Calculated properties

wurtzite GaN, Tc on the Ga site, charge +2, spin 1, about C3v symmetry, nucleus: Tc with 4 N at 1.90 to 1.92 Å, part of the defect and with the most spin; r2SCAN on HSE06 geometries (remark: not checked against measurements); CQ(⁹⁹Tc) -3.92 MHz
monoclinic HfO2 (space group P21/c), Tc on Hf's site, charge -2, spin 1/2, about C1 symmetry, nucleus: Tc with 6 O at 2.07 to 2.33 Å, part of the defect and with the most spin; DD-PBE0 on HSE06 geometries (remark: not checked against measurements; the sign means little, as η is near 1); CQ(⁹⁹Tc) 24.8 MHz
monoclinic ZrO2, Tc on the Zr site, charge +1, spin 1, about C1 symmetry, nucleus: Tc with 7 O at 1.92 to 2.17 Å, part of the defect and with the most spin; r2SCAN on HSE06 geometries (remark: not checked against measurements); CQ(⁹⁹Tc) -26.3 MHz
bixbyite In2O3 (space group Ia-3, No. 206), Tc on the In site, charge +1, spin 3/2, on the In site with 6 O at a mean 2.18 Å, about S6 symmetry, nucleus: Tc with 6 O at 2.04 Å, part of the defect and with the most spin; DD-PBE0 on HSE06 geometries (remark: not checked against measurements); CQ(⁹⁹Tc) -17.6 MHz